DFT results

individual Ga atom on the (100) surface of Fe by RPBE → distance to the nearest Fe atom (at its lowest site) 2.51 Å, height above the clean surface's outermost atom (at its lowest site) 1.35 Å, Bader charge (at its lowest site) -0.17 e, magnitude of its Hirshfeld spin moment (at its lowest site) 0.27 μB